First-principles data

[r2SCAN] Cu2Ni3Co [P4mm, tetragonal], (110) slab, film thickness 7.0 Å: nearest-neighbor distance averaged over all atoms = 2.408 Å, distance between the top and bottom atomic planes of the slab = 5.267 Å, shortest interatomic distance = 2.359 Å
[r2SCAN] Au3Pt [I4/mmm, tetragonal], (100) slab, film thickness 10.3 Å: nearest-neighbor distance averaged over all atoms = 2.814 Å, distance between the top and bottom atomic planes of the slab = 8.415 Å, shortest interatomic distance = 2.757 Å
[r2SCAN] In2Ir2Sr [P4/nmm, tetragonal], (100) slab, film thickness 4.5 Å: nearest-neighbor distance averaged over all atoms = 2.691 Å, distance between the top and bottom atomic planes of the slab = 3.514 Å, shortest interatomic distance = 2.438 Å
[PBEsol] In2Rh [I4/mcm, tetragonal], (101) slab, film thickness 4.3 Å (remark: doubtful: the cells may differ in a second way, such as a distortion that only some of them made, so their differences needn't come from the stated change): nearest-neighbor distance averaged over all atoms = 2.665 Å, distance between the top and bottom atomic planes of the slab = 2.524 Å, shortest interatomic distance = 2.665 Å
[PBEsol] TiMnLaGe2 [I-4m2, tetragonal], (100) slab, film thickness 8.1 Å (remark: doubtful): nearest-neighbor distance averaged over all atoms = 2.614 Å, distance between the top and bottom atomic planes of the slab = 6.288 Å, shortest interatomic distance = 2.444 Å
[PBEsol] ZnMgO2 [Pmmn, orthorhombic], (100) slab, film thickness 4.5 Å: nearest-neighbor distance averaged over all atoms = 2.067 Å, distance between the top and bottom atomic planes of the slab = 2.938 Å, shortest interatomic distance = 2.049 Å
[r2SCAN] AlAg3 [C2/c, monoclinic], (001) slab, film thickness 11.7 Å: nearest-neighbor distance averaged over all atoms = 2.780 Å, distance between the top and bottom atomic planes of the slab = 9.695 Å, shortest interatomic distance = 2.754 Å
[PBEsol] Al2Fe3B2 [Cmmm, orthorhombic], (110) slab, film thickness 5.7 Å: nearest-neighbor distance averaged over all atoms = 2.116 Å, distance between the top and bottom atomic planes of the slab = 5.178 Å, shortest interatomic distance = 1.724 Å
[r2SCAN] Ir3Rh5 [P4/mmm], (110) surface, 7.6 Å film: nearest-neighbor distance averaged over all atoms = 2.616 Å, distance between the top and bottom atomic planes of the slab = 5.632 Å, shortest interatomic distance = 2.606 Å
[r2SCAN] SnPb3S2Se2 [P4/mmm, tetragonal], (110) slab, film thickness 11.9 Å: nearest-neighbor distance averaged over all atoms = 2.729 Å, distance between the top and bottom atomic planes of the slab = 9.186 Å, shortest interatomic distance = 2.681 Å
[PBEsol] TaCaBa2O6 [C2/m, monoclinic], (010) slab, film thickness 5.9 Å: nearest-neighbor distance averaged over all atoms = 2.121 Å, distance between the top and bottom atomic planes of the slab = 4.923 Å, shortest interatomic distance = 1.881 Å
[r2SCAN] Ni2Y2Se [R-3m, rhombohedral], (11-20) slab, film thickness 7.8 Å: nearest-neighbor distance averaged over all atoms = 2.571 Å, distance between the top and bottom atomic planes of the slab = 6.030 Å, shortest interatomic distance = 2.258 Å
[r2SCAN] PdPtAs4 [P21/c], (001) surface, 9.0 Å film: nearest-neighbor distance averaged over all atoms = 2.441 Å, distance between the top and bottom atomic planes of the slab = 7.301 Å, shortest interatomic distance = 2.430 Å
[r2SCAN] BaZrPd2Sb2 [P-3m1], (10-10) surface, 11.8 Å film: nearest-neighbor distance averaged over all atoms = 2.811 Å, distance between the top and bottom atomic planes of the slab = 10.64 Å, shortest interatomic distance = 2.582 Å
[HSE06] Zn3S2Te [Imm2, orthorhombic], (100) slab, film thickness 9.9 Å: nearest-neighbor distance averaged over all atoms = 2.361 Å, distance between the top and bottom atomic planes of the slab = 8.775 Å, shortest interatomic distance = 2.268 Å
[r2SCAN] CaIrO4 [P21/c], (010) surface, 10.3 Å film: nearest-neighbor distance averaged over all atoms = 1.919 Å, distance between the top and bottom atomic planes of the slab = 9.603 Å, shortest interatomic distance = 1.773 Å